Calculated properties

vdW-DF-cx gives ordered Hf₀.₅Zr₀.₅TaSe₄ (space group C2/m, No. 12) (remark: doubtful: it includes the strain energy of another functional's geometry) a ΔE_mix vs. P3̄m1 HfTaSe₄ and P3̄m1 ZrTaSe₄ of -0.011 meV/atom.